Calculated properties

When the polar dissociation channel e⁻ + SbCl3(THF)(g) → SbCl2(THF)⁺(g) + Cl⁻(g) + e⁻ (thf: tetrahydrofuran) is calculated with CCSD(T)//ωB97X-D3(BJ) (remark: not checked against measurements), the 0 K thermochemical threshold energy is 6.26 eV.
When the etch step *Zn + *OH + HF(g) → *Zn-F + H2O(g) (HF turning OH into H2O, with its F going to Zn; once the site has reacted with 1 HF) on bare amorphous InGaZnO4 (1.16 nm² cell) is calculated with RPBE//r²SCAN+rVV10 (remark: not checked against measurements; a barrierless path may exist; one patch of a glass that a learned potential made; the saddle may be that of another motion), the activation barrier relative to the adsorbed state is 0.43 eV.
We ran r²SCAN+rVV10 on an O vacancy with added NH near the interface of amorphous HfO2 on single-layer WSe2 (2.0 Å into the a-HfO2 from interface 1) (remark: one site in one model; not checked against measurements) and found that its free-radical NH binding energy (positive for binding), total charge 0 unchanged is 7.50 eV.
When the first intermediate in the aqueous cleavage of the Si-Ge bond of SiH2(GeH3)-GeH3 (a cluster model of SiGe) by OH⁻ (2 further explicit waters, etchant at 1 mol/L, associative path; at this point: adduct) is calculated with B3LYP-D4/C-PCM, the Si–Ge(leaving group) distance is 2.389 angstrom, the internuclear separation R(Si–O) of the new bond is 1.808 angstrom and the new bond–leaving group bond angle is 94 °.
We ran r²SCAN+rVV10 on polar orthorhombic (Pca21) Hf0.5Zr0.5O2 with La on 12.5% of the cation sites and Mo on 6.25% of the cation sites (stress-free, one quasi-random Hf13Zr13La4Mo2O64 cell) and found that its average Bader charge of La is 2.15 e, its average Bader charge of Hf is 2.73 e, its average Bader charge of Zr is 2.68 e, its average Bader charge of Mo is 2.83 e and its average Bader charge of O is -1.32 e.
When an O atom (bonded to 2 Ga and 2 Zn; 3.94 Å from the defect) at an O vacancy holding one H (charge -1; as H on metal; the missing O was bonded to 3 Ga; nearest metals Ga at 1.5 Å, Ga at 2.0 Å, Zn at 2.7 Å, Ga at 2.8 Å and Zn at 3.4 Å) in amorphous Ga-Zn oxide (Ga:Zn = 2:1) is calculated with r2SCAN meta-GGA (remark: such values missed their lab check; a learned potential made the glass; metals trap two of the electrons), the C_Q (e²qQ/h) of ¹⁷O is -3.47 MHz and the η_Q is 0.47.
We ran rev-vdW-DF2//r²SCAN+rVV10 on the reaction AlCl3(N2H4)* + N2H4(g) → AlCl3(N2H4)2* at a top Al atom (originally bonded to 3 O) on clean (0001)-oriented α-Al2O3 slab (surface unit cell of 1.37 nm²) (remark: not checked against measurements; a state may be metastable) and found that its reaction energy of ligand uptake is -2.10 eV.
We ran DD-r²SCAN on a F_{C} center in 3C-silicon carbide [F-43m] (total magnetic moment 1 μB for q = +2 and 0 μB for q = +1) (remark: one vibration describes it poorly; such values missed their lab check) and found that its Huang–Rhys factor S for relaxation in charge state +2 from the geometry of charge state +1 is 37, its ħω_eff, charge state q = +2, along the +2/+1 configuration coordinate is 26 meV, its Huang–Rhys factor S for relaxation in charge state +1 from the geometry of charge state +2 is 14 and its ħω_eff, charge state q = +1, along the +2/+1 configuration coordinate is 36 meV.
We ran HSE06 hybrid DFT on the (La_{Hf} + P_{Si}) complex in zircon-type hafnium silicate (global-minimum configuration found for each charge state) (remark: the supercell may bias an open shell's anisotropy; not checked against measurements) and found that its sensitivity of the defect formation energy to biaxial tensile strain in the (001) plane, charge state +1, electron chemical potential at the VBM is -311 meV/%, its strain derivative of the defect formation energy for uniaxial stress along [100] (tensile strain positive), charge state +1, E_F at the VBM, minimum over defect orientations is -169 meV/% and its maximum strain derivative of the defect formation energy over orientations, uniaxial tension along [100], charge state +1, Fermi level at the VBM is -127 meV/%.
When an O atom (bonded to 4 In at 2.15 to 2.18 Å) in amorphous InGaZnO_x (In/Ga/Zn molar ratio 4/1/1) (pristine structure from quench run 6) is calculated with LAK on r²SCAN geometries (remark: such values missed their lab check; a learned potential made the glass), the C_Q (e²qQ/h) of ¹⁷O is 2.23 MHz.
We ran RPBE//r²SCAN+rVV10 on the removal of one surface atom as SiBr4(g) on initially bare CoSi2(111), ending in a Si-Co-Si trilayer, after adsorbing 16.4 Br per nm² (1.10 nm² cell) (remark: not checked against measurements; a rebuilt layer, which a real surface needn't reach; an upper bound; r2SCAN+rVV10's magnetism here may be an artefact) and found that its ΔE_removal at the most favorable site found, with any ligands drawn from the surface is -1.89 eV.
When a Zn atom (bonded to 3 O; 2.81 Å from the defect) at an O vacancy holding two H (charge 0; as two H on metals; the missing O was bonded to 1 Ga and 3 Zn; nearest metals Zn at 1.6 Å, Ga at 2.0 Å, Zn at 2.2 Å, Zn at 2.3 Å and Ga at 3.3 Å) in amorphous gallium-zinc oxide (1:5 Ga:Zn) is calculated with r2SCAN meta-GGA (remark: not checked against measurements; a learned potential made the glass; with the core hole its sign may differ), the initial-state contribution to the Zn 1s binding energy shift from the average over Zn atoms in the defect-free film is 0.64 eV and the Zn 1s binding energy shift in the initial-state approximation, relative to the same atom without the defect is -0.01 eV.
When the reaction Al(N(CH3)2)2(acac)* → Al(N(CH3)2)(acac)* + N(CH3)2* on Al/Cu-terminated θ-CuAl2(101) (acac: acetylacetonate) is calculated with optB88-vdW//rev-vdW-DF2 (remark: this method puts whole depositions too far uphill), the ΔE of reaction with adsorbates at infinite separation is -0.38 eV.
When an In atom (with a share of the trapped electrons; neighbours O at 2.07, 2.18, 2.28 and 2.38 Å; nearest metal Ga at 2.72 Å; 1.48 Å from the defect) at an O vacancy holding one H (charge -1; as H on metal; the missing O was bonded to 1 In and 3 Ga; nearest metals In at 1.5 Å, Ga at 1.7 Å, Ga at 2.1 Å, Ga at 2.7 Å and Ga at 3.0 Å) in amorphous In-Ga oxide (In:Ga = 1:1) is calculated with HSE06 ΔSCF on r²SCAN geometries (remark: not checked against measurements; a learned potential made the glass; metals trap two of the electrons, and in HSE06 such forms are almost never as stable as charge +1; includes a lasting rearrangement of the glass; without the cell's charged background, about 0.2 eV higher per unit of positive charge), the E_B(In 3d) − ⟨E_B(In 3d, defect-free film)⟩ is -0.67 eV.
We ran PBE0-D3(BJ) on r²SCAN+rVV10 geometries on the reaction Si-O + H2 → Si-H + H-O of one molecule with one Si-O bond in amorphous ZrSiO4 (at one 1.65 Å bond picked as typical, with the attacked Si bonded to 4 O, and the leaving O to 1 Si and 2 Zr at angles of 98° and 139° to the bond) (remark: the same calculation in r2SCAN+rVV10 missed its lab check on reaction energies; a learned potential made the glass; the search is unsure in glasses with a metal; the attacked bond doesn't fully break) and found that its Δ_rE relative to the infinitely separated molecule and glass, negative if exoergic is 1.80 eV.
We ran r²SCAN+rVV10 on the band of the bend of NH bonded to N and two Rh (the lower in wavenumber of 2 such; one mode per cell) at the reacting site after the step N2H4 → NHNH2* + H* (N2H4 dissociates at a bond to H) on Rh(111) (clean) (1.0 nm² supercell) (remark: the product may have lower forms) and found that its share of the assigned vibration in the band is 69 %.
When perovskite BaZrO3 with 1 La for Ba and 1 N for O in 8 formula units (lowest arrangement found, stress-free, space group C2) is calculated with r²SCAN+rVV10 (remark: not checked against measurements), the ECoN(La) is 8.7, the maximum lanthanum offset with respect to its site in the ideal structure is 0.19 angstrom, the ⟨Zr–X⟩ bond length is 2.105 angstrom, the length of the shortest bond to any zirconium atom is 2.069 angstrom, the ECoN(Zr) is 6 and the maximum zirconium offset with respect to its site in the ideal structure is 0.05 angstrom.
We ran rev-vdW-DF2 on r²SCAN+rVV10 geometries on the reaction Si-C + CH3OH → Si-OCH3 + H-C of one molecule with one Si-C bond in CH2-bridged OSG (SiCOH) with CH2 at 25% of the bridging sites (modeled as Si32C16O48H32) (one bond chosen for product stability, 1.84 Å long, coordination 3 O + 1 C at the attacked Si and 2 H + 2 Si at the leaving C, angles to the bond at that C 106°, 111°, 117°) (remark: the same calculation in r2SCAN+rVV10 missed its lab check on reaction energies; the glass is a bond-switching model) and found that its Δ_rE relative to the infinitely separated molecule and glass, negative if exoergic is -1.20 eV.
When the band of the O-H stretch of weakly hydrogen-bonded OH bonded to Si (the lower in wavenumber of 2 such; 3 modes per cell) at the reacting site before the step O-SiMe3* + WF6 → O-WF5* + SiMe3F (earlier: SiMe3(NMe2) binds at O-H and loses NMe2 as HNMe2) on hydroxylated (101) face of α-cristobalite SiO2 with 4.9 OH nm⁻² present as single silanols (1.6 nm² supercell) is calculated with r²SCAN+rVV10 (remark: such values missed their lab check in r2SCAN+rVV10; rough for a hydrogen-bonded group), the anharmonic vibrational frequency in the Morse approximation is 3495 cm^-1.
When an extra Ti atom in OSG (SiCOH) with a methyl group on every Si (charge state 0, averaged over cells) is calculated with r²SCAN+rVV10 on r²SCAN geometries (remark: not checked against measurements; the glass is a bond-switching model; a saddle is unconfirmed; an electronic state is unsure; a lower path may be missing; charge or spin leaves the guest in some cells), the barrier for 10 Å migration out of its deepest site is 4.08 eV.
We ran r2SCAN meta-GGA on the (C_{N} + V_{N}) complex in disilicon dinitride oxide (Si2N2O) [Cmc21] (global-minimum configuration found for each charge state) (remark: not checked against measurements) and found that its relaxation volume in charge state -1 with the Fermi level at the valence band maximum is 3.5 Å³ and its defect relaxation volume in charge state -1 at E_F = E_CBM is -7.2 Å³.
When a C atom (bonded to H, 2 C and Hf; one of 5 alike) of intact adsorbed HfCp(NMe2)3 on Pd(111) (clean surface) (coverage 0.95 × 10¹⁴ cm⁻²) is calculated with r²SCAN on r²SCAN+rVV10 geometries (remark: the hole is probably overscreened in this small cell; a charge-transfer final state, so the main line may lie higher), the Bader charge of C with the core hole (hole charge included) is -1.29 e and the change in adsorbate Bader electron population from the ground state to the core-hole state (overestimates electron transfer) is 0.79.
When *H2O2 → *OOH + *H on N(CH3)2*-precovered Mo(110), 4.5 N(CH3)2* nm⁻² (1.12 nm² surface supercell) is calculated with rev-vdW-DF2 (remark: this method missed its lab check on clean surfaces' barriers; the path may rise further; only an estimate, as no saddle converged; further bonds break past the saddle), the forward barrier E_a,fwd, referenced to the adsorbed reactant is 0.12 eV, the E_a,rev (from separately adsorbed products) is 0.37 eV and the transition-state energy referenced to the vapour-phase reactant is -0.22 eV.
When an O atom (bonded to 1 Ga and 3 Zn; to 1 Ga and 2 Zn without the defect; 3.77 Å from the defect) at an O vacancy (charge +2; the missing O was bonded to 2 Ga and 1 Zn; nearest metals Ga at 3.0 Å, Zn at 3.0 Å, Ga at 3.0 Å, Ga at 3.0 Å and Ga at 3.7 Å) in amorphous Ga-Zn oxide (Ga:Zn = 1:1) is calculated with r2SCAN meta-GGA (remark: such values missed their lab check; a learned potential made the glass; includes a lasting rearrangement of the glass), the C_Q (e²qQ/h) of ¹⁷O is -3.56 MHz and the η_Q is 0.32.
We ran r²SCAN + Kubo-Greenwood on PBEsol geometries on random substitution of aluminum by magnesium in scandium trialuminide (Al3Sc) [Pm-3m] (mean over directions with stationary atoms, defect-to-lattice-site ratio 12.0:100, or 16% of the aluminum positions) and found that its ρ_0 is 21.8 μΩ-cm and its residual electrical resistivity normalized by defect concentration is 1.8 μΩ cm per % of sites.
When a C_{Al} center in ordered In0.25Al0.75As [P-43m] (alloy with ordered site occupancies) is calculated with DD-RSH-CAM (remark: this method missed its lab check), the trap level E_t − E_v (+/0) is 1.36 eV, the trap depth E_c − E_t (+/0) is 0.90 eV, the trap level E_t − E_v (0/-) is 1.68 eV and the trap depth E_c − E_t (0/-) is 0.58 eV.
We ran LAK on r²SCAN geometries on an In atom (bonded to 5 O at 2.08 to 2.29 Å) in amorphous indium-zinc oxide (2:1 In:Zn) (pristine structure from quench run 7) (remark: such values missed their lab check, which had only other elements; a learned potential made the glass) and found that its ¹¹⁵In NMR quadrupolar coupling parameter C_Q is -136 MHz.
When substitutional Co on the C site at the Lomer dislocation core in carbon (C) [Fd-3m] (Burgers vector 1/2⟨110⟩, line along ⟨110⟩, glide plane (001), core structure: 5/7 ring, one defect per 10.1 Å of line) is calculated with r2SCAN meta-GGA (remark: the crystal between the cell's cores is strongly sheared), the shortest interatomic distance to Co at the core in charge state -1 is 1.82 angstrom, the Loewdin partial charge of the cobalt atom at the dislocation core, for overall defect charge -1 is 0.93 e, the m_Hirshfeld(Co) at the dislocation core, q = -1 is 1.42 Bohr magnetons, the lowest-energy site to core center distance (q = -1) is 1.4 angstrom and the percentage excess in Voronoi volume, in the pristine core, at its preferred site in charge state -1 is 29.4 %.
We ran HSE06 hybrid DFT on the (Al_{Ge} + Al_{Ge}) complex in hexagonal germanium dioxide (charge -1, spin 1/2, about C1 symmetry, nucleus: O with 2 Al at 1.83 to 1.84 Å, with the most spin) and found that its ¹⁷O HFC principal value A_ii (lowest in magnitude) is 84.5 MHz, its intermediate-magnitude principal value of the ¹⁷O hyperfine tensor is 85.0 MHz, its largest-magnitude principal value of the ¹⁷O hyperfine tensor is -310 MHz and its core spin-polarisation contribution to A_iso(¹⁷O) is 110 MHz.
We ran HISS on H_i near the HfO2/GaAs(110) interface (0.0 Å into the GaAs from interface 2, the lower (110) face of GaAs against HfO2, bonded to 1 H at charge +1, bonded to 1 Hf at charge -1) (remark: one site in one model; the defect moves or rebonds away from this site; the same calculation in HSE06 missed its lab check) and found that its effective correlation energy U for defect charge q = 0 is -0.90 eV.
When an ordered monolayer of the thiol C11H25NS (R-SH → RS* + ½ H2, R = 11-aminoundecyl) on bare (100) surface of TiN (coverage 4.48 molecules nm⁻², 2 per surface cell) is calculated with BEEF-vdW on rev-vdW-DF2 geometries (remark: not checked against measurements), the SAM formation energy per molecule vs the unfunctionalized surface and gas-phase precursor (negative if exothermic) is -1.72 eV and the φ (uncoated substrate) is 3.14 eV.
We ran HSE06 on r²SCAN+rVV10 geometries on Hf0.5Zr0.5O2 in space group Pca2₁ (No. 29) (ε = -1% (biaxial), (101) film, Hf16Zr16O64 SQS supercell, uniform P reversal, oxygen moving across the cation planes via a Pbcm structure) and found that its computed bandgap energy (at the transition state) is 5.70 eV.